amorphous In-Ga-Zn oxide (In:Ga:Zn = 2:1:3), In atom (with a share of the trapped electrons; neighbours O at 2.10, 2.17 and 2.28 Å; nearest metal Ga at 2.66 Å; 1.72 Å from the defect) at an O vacancy with one H 3.6 Å away (charge -1; as H on metal; the missing O was bonded to 1 In, 2 Ga and 1 Zn; the metals nearest to the vacant site are Ga at 1.3 Å, In at 1.7 Å, Zn at 2.7 Å, Ga at 3.1 Å and Zn at 3.3 Å) by HSE06 ΔSCF on r²SCAN geometries (remark: not checked against measurements; a learned potential made the glass; metals trap two of the electrons, and in HSE06 such forms are almost never as stable as charge +1; without the cell's charged background, about 0.2 eV higher per unit of positive charge) -> E$_B$(In 3d) − ⟨E$_B$(In 3d, defect-free film)⟩ -0.13 eV